Calculated properties

Crystal & Case & Method & Remark & Result \\
\hline
Sn at the coincidence interface of Rh(111) with Al-terminated α-Al2O3(0001) & one solute atom per 0.75 nm², matched at 3:1 surface cells, rotated by 30°, Al2O3 strained by -2.2% and -2.2% & PBEsol & the same calculation in r2SCAN missed its lab check; an idealized interface, with no sites tried inside the Al2O3; the cell's two interfaces act on each other across the thin layer; a lower structure may exist; a lower, rearranged form isn't counted & Rice-Wang change in the work of separation per solute atom (negative if embrittling) (solute on the Rh fracture surface) -1.21 eV \\
B replacing Si at the coincidence heterointerface of CoSi(001) in the B20 structure and the Ti-terminated (111) face of TiN & one solute per 1.15 nm² of interface, lattice-matched at 6:15 surface cells with a 0° twist, mismatch strain of 1.5% and -2.4% taken up by TiN & RPBE & the same calculation in r2SCAN missed its lab check; an idealized interface, with no sites tried inside the TiN; the interface was relaxed in a higher electronic state; the conductor would break within itself first & Rice-Wang change in the work of separation per solute atom (negative if embrittling) (solute on the TiN fracture surface) 2.43 eV \\
S substituting for Ni at the NiAl(110)/Ta-terminated WC-type TaN(0001) coincidence interface & one solute per 1.51 nm² of interface, lattice-matched at 13:20 surface cells with a 16.1° twist, mismatch strain of 1.5% and -0.6% taken up by TaN & r2SCAN & this method missed its lab check; an idealized interface, with no sites tried inside the TaN; the host has moments that may be an artifact; the conductor would break within itself first & Rice-Wang change in the work of separation per solute atom (negative if embrittling) (solute on the TaN fracture surface) -3.41 eV; change in the work of separation per area (solute on the TaN fracture surface) -0.36 J/m² \\
Ni-site Mn at the [1-10] symmetric tilt Σ3 (112) grain boundary in CsCl-type NiAl & Γ = 1/0.80 atoms/nm² & r2SCAN & not checked against measurements & Rice-Wang change in the work of separation per solute atom (negative if embrittling) (solute at its most stable site on either fracture surface) -0.59 eV; change in the work of separation per area (solute at its most stable site on either fracture surface) -0.12 J/m²; free-surface segregation energy from a substitutional site in bulk NiAl (negative if bound) (solute at its most stable site on either fracture surface) -0.92 eV \\